DFT results

When S substituting for Te in zirconium copper telluride Zr6CuTe2 (P31m, trigonal) (1 out of 12) is calculated with r²SCAN+SOC, the density of states within about 0.4 eV of the Fermi energy is 0.613 states/eV per atom. We ran PET-MAD-S 1.6 (machine-learned potential) on Ge substituting for In in lithium copper indium selenide LiCuIn2Se4 (I-42m, tetragonal) (1 out of 8) and found that its ΔE_sub is 1.68 eV. We ran r²SCAN on Br6 Ge1 Sb1 Tl1(11-20) (P312, trigonal) (film 7.1 angstroms in thickness) and found that its surface energy is 0.08 J/m^2. When HfSn3S5Se3 (Pm) is calculated with rVV10, the V/N is 24.9 Å³ per atom. We ran r²SCAN+D3(BJ) on the (10-11) surface of lutetia (Lu2O3) (R-3c, rhombohedral) (film 9.2 angstroms in thickness) and found that its IP is 5.21 eV. We ran r²SCAN on Hf2Zr2N3 (C2/m) and found that its shortest interatomic distance d_min is 2.212 Å. We ran M06-SX on C2 La1 Li1 O6 (C2/c, monoclinic) and found that its computed widest gap in the density of states around EF is 7.785 eV and its computed gap between the highest occupied and lowest unoccupied levels is 7.785 eV. When the (100) surface of Au2Sn intermetallic (I4/mmm, tetragonal) (film 13.0 angstroms in thickness) is calculated with LDA, the density of states within about 0.2 eV of the Fermi energy is 0.331 states/eV per atom. When Sr substituting for Ba (site 1 of 2) in barium hafnium indium oxide Ba3Hf2InO9 (P-3m1, trigonal) (1 out of 6) is calculated with LDA (remark: doubtful: it includes the strain energy of another functional's geometry), the ΔE_sub is 0.23 eV. We ran r²SCAN on the (100) surface of gallium aluminum arsenide Ga4AlAs5 (Imm2, orthorhombic) (film 6.0 angstroms in thickness) and found that its mean nearest-neighbour (NN) spacing is 2.439 Å, its film thickness measured between the outermost atomic centers is 4.477 Å and its shortest interatomic distance d_min is 2.424 Å. We ran LDA on Cu substituting for Mg in Mg2Cd3S4Te (I-4m2) (25% Cu) (remark: doubtful: the moment doesn't fit the electron count, so bands are partly filled on this k-mesh) and found that its total spin moment ms of the cell is 0.720 μ_B and its largest single-site spin moment (m_max) is 0.221 μ_B. We ran HSE06 on a neutral Mn-on-Co antisite defect in V6MnCo intermetallic (P4/mmm, tetragonal) (32 atoms/cell) and found that its density of states within about 0.4 eV of the Fermi energy is 0.711 states/eV per atom. We ran PBEsol on YAgS2 (P212121) and found that its incompressibility is 71 GPa. When Pd substituting for Pt (next to 9 Cu and 3 Pt) in PtCu intermetallic (Pmc21, orthorhombic) (1 out of 12) is calculated with r²SCAN, the lattice parameter along the a axis is 3.781 Å, the b-axis length is 8.029 Å, the lattice constant c is 5.340 Å, the ⟨d⟩ from the doped site to its 12 NNs is 2.666 Å and the atomic volume change ΔΩ/Ω0 is -0.117 %. When Al3 As4 Ga2 P1(11-20) (R3m, rhombohedral) (film 6.0 angstroms in thickness) is calculated with r²SCAN, the surface energy is 0.88 J/m^2. We ran r²SCAN on Y substituting for Zr (6-fold site) in Zr3AlC2 MAX phase (1 out of 18) and found that its density of states within about 0.4 eV of the Fermi energy is 0.285 states/eV per atom. When Ga6Sn (P4/nbm) is calculated with PET-MAD-S 1.6 (machine-learned potential) (remark: doubtful: it relaxed to a cell whose proportions differ from the given one's by over 8%), the V/N is 19.8 Å³ per atom. When Sb substituting for Sn in zirconium tin silicide Zr5Sn3Si (P63/mcm, hexagonal) (1 out of 12) is calculated with LDA, the density of states within about 0.4 eV of the Fermi energy is 0.571 states/eV per atom. We ran PBEsol on the ruthenium cobalt silicide RuCoSi2 (P21, monoclinic) and found that its density of states within about 0.2 eV of the Fermi energy is 0.597 states/eV per atom, its spin polarization around the Fermi energy is -13.35 % and its largest single-site spin moment (m_max) is 0.555 μ_B. When the lanthanum bismuth nitride La7Bi3N2 (Cmmm, orthorhombic) is calculated with r²SCAN, the enthalpy of formation is -1.14 eV/atom. We ran PBEsol on Ag2 S6 Te1 V3(10-10) (P-62m, hexagonal) (film 4.7 angstroms in thickness) and found that its work function is 4.89 eV. We ran BEEF-vdW on As2 La3 P1(001) (Immm, orthorhombic) (film 12.9 angstroms in thickness) and found that its work function is 3.67 eV. When the (11-20) surface of magnesium lanthanum hafnium oxide MgLa2HfO6 (R-3, rhombohedral) (film 11.4 angstroms in thickness) is calculated with vdW-DF-C09, the IP is 5.75 eV. When the (10-11) surface of RuIr4 intermetallic (R-3m, rhombohedral) (film 7.0 angstroms in thickness) is calculated with HSE06, the computed energy band gap is 0.00 eV.